Calculated properties

tetragonal CrAl<sub>8</sub> in #139, neutral antisite Cr on the Al sublattice (Cr<sub>Al</sub>) (next to 11 Al and 1 Cr), 27-atom host supercell, Cr-rich regime by HSE (remark: doubtful: it includes the strain energy of another functional's geometry) => E<sub>form</sub> -0.15 eV
tetragonal K<sub>3</sub>SeO<sub>4</sub>F in #140, Br substitutional on F (Br<sub>F</sub>), 1 out of 4 by GGA-PBEsol (remark: doubtful: this method may have relaxed the cell to another structure than the given one) => substitution energy E<sub>sub</sub> 1.92 eV
Ta4Mo in R-3m, (0001) surface, 9.4 Å film by MS0 => E<sub>vac</sub> − E<sub>F</sub> 3.64 eV
BaIn6Al2 in P4/mmm by GGA-PBEsol => B<sub>0</sub> 43 GPa
tetragonal La<sub>2</sub>Pd<sub>3</sub>AlSi<sub>4</sub> in #115, neutral antisite La on the Pd sublattice (La<sub>Pd</sub>) (5-fold site), supercell of 30 atoms by HSE => density of states N(E) averaged over approximately E<sub>F</sub> ± 0.4 eV 0.322 states/eV per atom
orthorhombic La<sub>2</sub>PtNi<sub>3</sub>As<sub>4</sub> in #21, Co substitutional on Ni (Co<sub>Ni</sub>) (5-fold site), 1 out of 9 by r²SCAN => lattice parameter along the a axis 6.085 Å, cell length b 6.086 Å, unit-cell parameter c 9.529 Å, mean dopant–neighbour distance over the 5 closest atoms 2.353 Å, relative change in volume per atom -0.344 %
monoclinic La<sub>2</sub>YIn<sub>3</sub>SeS<sub>5</sub> in #8 by GGA-PBEsol => formation energy -1.39 eV per atom
orthorhombic LaSe<sub>2</sub> in #28 by r²SCAN => lattice parameter along the a axis 8.523 Å, cell length b 4.281 Å, unit-cell parameter c 8.647 Å